Computed values

Q: What does HISS give for V_O near the a-HfO2/1L-WSe2 interface (z = 6.3 Å into a-HfO2 (z = 0 at interface 1), bonding neighbors: 3 Hf) (remark: one site in one model; one charge is only metastable; the glass itself may hold the carrier; a nearby site is lower; a lower state of another sort isn't counted; includes a wider rearrangement of the stack; not converged with the cell's size; a lower structure may be missing; the same calculation in HSE06 missed its lab check)?
A: The defect level (+2/+1) above the valence band edge of monolayer WSe2 is 2.43 eV.